Compound & Symmetry & System & Theory & Remark & Result \\
\hline
the reaction Co(iPr-dad)2* → Co(CH3CH(CH3)NCHCNCH(CH3)CH3)(iPr-dad)* + H* on Co/Si-terminated CoSi(100) precovered with 20.5 Co per nm² & - & 1.56 nm² cell, iPr-dad: 1,4-diisopropyl-1,4-diazabutadiene & RPBE//rev-vdW-DF2 & a structure isn't fully relaxed; may include the slab's own magnetism; it binds differently on the clean surface & energy of the transition state less that on the clean surface, both relative to the gas -0.05 eV \\
m-hafnia & - & substitutional B impurity at the Hf site, in its lowest form at each charge & DD-r2SCAN & not checked against measurements & relaxation volume (charge 0) 2.6 Å³ \\
the reaction CH3C(C)C(C)CH3* → CH3C(C)CCH3* + C* on Ru(0001) & - & - & RPBE//rev-vdW-DF2 & not checked against measurements & reaction energy (each species adsorbed separately) 0.53 eV \\
α-germanium & - & interstitial Ni atom, neutral & HSE06 & rough, as an atom is too loosely held to be harmonic & on-site force constant of Ni (softest direction) 1.0 eV/Å²; on-site force constant of Ni (intermediate direction) 4.9 eV/Å²; on-site force constant of Ni (stiffest direction) 4.9 eV/Å² \\
second TS of Si-N bond scission by HF in aqueous solution (Si(NH₂)₃-NHSi(OH)₃ cluster model of silicon nitride) & - & 3 further explicit waters, etchant at 1 mol/L, associative path; at this point: H transfer & ωB97M-V/SMD//B3LYP-D4 & - & Si-N Wiberg bond order (bond to the leaving group) 0.56; intrinsic atomic orbital charge on the central Si 1.78 e; intrinsic atomic orbital charge on the leaving N -1.05 e \\
junction of two C54 TiSi$_2$(001) slabs with an interlayer of 11.9 nitrogen atoms per nm² & - & listed from the bottom up, close-packed rows parallel, with a the shortest axis and c the longest & r2SCAN & this method missed its lab check; an idealized interface; the parted faces rebuild & work of separation (at the weakest cut) 1.59 J/m² \\
aluminum nitride & F$\bar{4}$3m, No. 216 & intrinsic SF on (111), repeated every 50 Å & TASK on r2SCAN geometries & not checked against measurements & calculated band gap without the fault 4.663 eV \\
clean (111) surface of platinum & - & one impact of a neutral 6.8 eV Xe atom, incident at 45° from the normal, on a line that passes 0.97 Å from Pt at the top and 1.34 Å from Pt at the top, slab at 0 K, at the moment of the greatest force on the projectile & r2SCAN & not checked against measurements; one trajectory, not a mean & potential energy (relative to the slab at rest and the projectile far away) 2.86 eV \\